Simulation summary

Crystal; Space group; System; experimental value; Method; Remark; Result
Hf₂TiB₆; P6/mmm, hexagonal; -; -; r²SCAN; -; formation energy -1.1 eV/atom
CoCr(BO3)2; R-3; -; -; r²SCAN+U; -; "density 4.57 g/cm³; energy above competing phases 30 meV/atom"
LiHfRhSn; F4̄3m, cubic; -; -; MPB, on r²SCAN+rVV10 with the gap of HSE06; -; least pitch of two waveguides at 1550 nm 818 nm
TaOCl₃; P6₃/m, hexagonal; -; -; r²SCAN+rVV10; -; volume 27 Å³/atom
BaGa₂Al₂; I4/mmm, tetragonal; -; -; r²SCAN; -; net magnetic moment 0.0 μB/atom
SrCu₂O₂; I4₁/amd, tetragonal; temperature: 300; -; r²SCAN+U; -; lattice thermal conductivity along c at 300 K by the Boltzmann equation in r2SCAN+U 3.02 W/(m K)
Zr₁₀Al₉C₁₆; P6₃/mmc, hexagonal; -; -; Meep, on r²SCAN; a lower bound; wire-grid extinction ratio at 248 nm 66.1 dB
KReN2; P63/mmc; -; -; r²SCAN; -; formation energy -0.3 eV/atom
SiTe2; Ibam; -; -; HSE06; -; calculated least direct gap 1.15 eV
TiReGe; P6̄2m, hexagonal; spin-orbit: if heavy; -; Eliashberg theory (on r²SCAN's linear response, with PBEsol's spin-orbit correction); -; "superconducting temperature by isotropic Eliashberg theory 0.0 K; superconducting temperature by anisotropic Eliashberg theory in r2SCAN, with any correction for spin-orbit coupling 0.0 K; electron-phonon coupling λ 0.29; logarithmic mean energy of the phonons that couple in r2SCAN, with any correction for spin-orbit coupling 20.7 meV; Sommerfeld coefficient γ in r2SCAN, with any correction for spin-orbit coupling 2.02 mJ/(mol K²); product of λ and the phonons' mean square energy in r2SCAN, with any correction for spin-orbit coupling 160 meV²"
Sc₂TiO₅; Cmc2₁, orthorhombic; -; -; r²SCAN; -; electronic permittivity by r2SCAN 4.39
PbSn₅O₁₂; Cmmm, orthorhombic; -; -; HSE06; -; calculated band gap 2.2 eV
Nb₂V₄O₉; P3̄c1, trigonal; temperature: 300, grain: 50, mass of: Nb, mass: 181.0; -; Boltzmann equation in r²SCAN+U, with Nb's mass set to 181; -; "mean width of the phonons, as a share of their frequency, at 300 K by the Boltzmann equation in r2SCAN+U, with one element's mass changed 1.78 %; share of the lattice thermal conductivity that is tunnelling between modes at 300 K by the Boltzmann equation in r2SCAN+U, with one element's mass changed 4.94 %; share of the heat-carrying phonons' scattering that is by four-phonon collisions at 300 K by the Boltzmann equation in r2SCAN+U, with one element's mass changed 6.3 %; free path beyond which half of the heat is carried at 300 K by the Boltzmann equation in r2SCAN+U, with one element's mass changed 91.1 nm"
Heusler LiNi₂Sn; -; -; -; r²SCAN; -; bulk modulus 123 GPa
K₄NaBa; P4mm, tetragonal; -; -; r²SCAN; -; "resistivity times mean free path 36.0 10⁻¹⁶ Ω m²; resistivity times mean free path, along the best axis 35.8 10⁻¹⁶ Ω m²; resistivity times mean free path, along the worst axis 36.2 10⁻¹⁶ Ω m²; spin polarisation of the current, negative for the minority spin 0.00 %"
AgCu₅O₃; P3̄m1, trigonal; -; -; r²SCANh; -; volume 14 Å³/atom
CuSiB₆; Cmce, orthorhombic; -; -; r²SCAN+rVV10; -; volume 9 Å³/atom
CoBe2Ge; Fm-3m; -; -; r²SCAN; -; formation energy 0.2 eV/atom
AgBiO₂ (110) surface; Pca2₁, orthorhombic; -; -; r²SCAN+rVV10; -; surface energy 0.6 J/m2
PrZn₃P₃ (101̄0) surface; P6₃/mmc, hexagonal; -; -; r²SCAN; 4f levels left out; ionization energy 4.5 eV
Sc2Nb2SnC3; P63/mmc; -; -; PBEsol; -; bulk modulus 165 GPa
SbNOF₆; P1̄, triclinic; element: O, hole: whole; -; r²SCAN, with a whole hole; -; "first inflection of the O K edge with a whole hole 535.0 eV; first peak of the O K edge with a whole hole 535.4 eV; cross-section at the first peak of the O K edge with a whole hole 7.469 Mb; tallest peak of the O K edge with a whole hole 535.4 eV"
CsScHf3O8; Cm; -; -; r²SCAN0; -; volume 14 Å³/atom
Na₃HTe; P6₃/mmc, hexagonal; -; -; r²SCAN; -; "shear modulus 16 GPa; Young's modulus 40 GPa"
Cs₂PbF₆; P3̄m1, trigonal; -; -; r²SCAN0; -; volume 20 Å³/atom
Hf₂CH₂; P3̄m1, trigonal; -; -; r²SCAN; -; phonon-limited resistivity at 300 K 7 μΩ cm
Zn₃NF₃; Pm3̄m, cubic; temperature: 300; -; Boltzmann equation in r²SCAN; -; "mean lattice thermal conductivity in r2SCAN at 300 K 5.8 W/(m K); lattice thermal conductivity in its worst direction at 300 K by the Boltzmann equation in r2SCAN 5.76 W/(m K); ratio of the best direction's lattice thermal conductivity to the worst's at 300 K by the Boltzmann equation in r2SCAN 1.00; mean width of the phonons, as a share of their frequency, at 300 K by the Boltzmann equation in r2SCAN 5.55 %; share of the lattice thermal conductivity that is tunnelling between modes at 300 K by the Boltzmann equation in r2SCAN 10.72 %"
KBaYWO₆; F4̄3m, cubic; -; -; r²SCAN; -; formation energy -3.0 eV/atom
U₈TiMo₂Ru (001) surface; Pmmm, orthorhombic; -; -; LDA; -; work function 4.3 eV
Y2B5; P21/c; -; -; r²SCAN; -; "density 4.41 g/cm³; energy above competing phases -28 meV/atom; cohesive energy 6.27 eV/atom; states at Fermi level 0.18 per eV per atom"
Sr3SnI2; C2/m; temperature: 900, bands: hse06, doping: 19; -; Boltzmann transport at a constant relaxation time (r²SCAN's bands fitted to HSE06's, with spin-orbit coupling); -; "Seebeck coefficient with 10¹⁹ holes per cm³ at 900 K from the bands alone 260 μV/K; conductivity mass with 10¹⁹ holes per cm³ at 900 K 1.60 mₑ; complexity factor with 10¹⁹ holes per cm³ at 900 K 0.8; peak power factor with holes at 900 K for 10 fs 15.6 μW/(cm K²); peak power factor with holes at 900 K for 10 fs along the best axis 22.9 μW/(cm K²); ratio of the best axis's peak power factor with holes at 900 K to the worst axis's at that doping 16.6"
mercury indium selenide; Fd3̄m, cubic; -; HgIn2Se4 (tetragonal, I-4): density 6.26 g/cm³ (experimental density); r²SCAN+rVV10; -; "density 6.67 g/cm³; energy above competing phases 6 meV/atom; cohesive energy 2.98 eV/atom"